Calculated properties

We ran r2SCAN+rVV10 on BiZn2Mn2AlTe4 (R3m) and found that its net magnetization is 0.0 μ_B/atom. We ran r2SCAN on BaSr5As3 (P-1) and found that its mean atomic volume is 35 Å³/atom.